Compound & Symmetry & Theory & Result \\
\hline
LaZn2Al6 & P4/mmm & DFT (r2SCAN) & ε_2^inter(3 eV) 14; ε_2^inter(5 eV) 3.6 \\
Sc6ZnP2S3 & C2/m & DFT (r2SCAN) & atomic volume 18.5 Å³ per atom \\
CrMnIrGe & F-43m & r2SCAN+SOC & m_L(Cr) with spins along the a direction 0.022 μ_B; m_L(Mn) with spins along the a direction 0.034 μ_B; m_L(Ir) with spins along the a direction 0.017 μ_B \\
Ba2GaAl & R3m & r2SCAN+rVV10 & modulus of elasticity in shear 9.6 GPa; Young's modulus E 24.8 GPa; Poisson's ratio ν 0.29; mass per unit volume 3.87 g/cc; inverse volume compressibility 18.9 GPa; universal anisotropy index A^U 13 \\
Y6Rh2Al & Immm & DFT (r2SCAN) & DOS at the Fermi level 0.73 per eV per atom \\
Mo2Pt & I4_1/amd & DFT (r2SCAN) & ε_2^inter(0.5 eV) 161; ε_2^inter(0.75 eV) 83; ε_2^inter(1 eV) 59; ε_2^inter(1.25 eV) 51; ε_2^inter(1.5 eV) 44; ε_2^inter(2 eV) 31 \\
CuNb2S6 & C2/m & r2SCAN+rVV10 & intraband plasma frequency 1.86 eV; Fermi velocity v_F (rms) 2.54 ×10⁵ m/s; product of electrical resistivity ρ and carrier mean free path λ 40.8 ×10⁻¹⁶ Ω m²; ω_p,min 0.91 eV; ω_p,max 2.78 eV; ρ_0λ along the best axis 20.4 ×10⁻¹⁶ Ω m² \\
Ca3MoO6 & P2_1/c & DFT (r2SCAN) & elastic modulus c11 216 GPa; elastic modulus c12 101 GPa; elastic modulus c13 75.7 GPa; elastic modulus c22 242 GPa; elastic modulus c23 74.0 GPa; elastic modulus c33 218 GPa \\